| compound | case | functional | remark | result |
|---|---|---|---|---|
| α-aluminum(III) oxide | Ge_{Al}-C_{Al} associate, charge +1, spin 1/2, about C3 symmetry, nucleus: Al with 6 O at 1.84 to 1.97 Å, 2.84 Å from the atom with the most spin, mean of 3 alike | HSE06 | the isotropic part lacks core polarization | isotropic component of the aluminum-27 hyperfine interaction 2.44 MHz; ²⁷Al anisotropic hyperfine constant b (A∥ = a + 2b) 0.96 MHz |
| the Σ9 (221)[1-10] symmetric tilt grain boundary in fcc Ir | pulled along its normal at 0 K with the lateral lattice held, 76-site bicrystal 5.4 Å across at its narrowest with boundaries 13 Å apart, 450 eV cutoff, strain counted from the clean bicrystal's length | r²SCAN | - | Ir–Ir distance across the most strained bond at the point of maximum stress 3.28 angstrom; radius of the largest void at peak stress, measured to the nearest nucleus 2.3 angstrom; maximum relative lateral slip of neighbor atoms at the stress maximum 0.1 angstrom |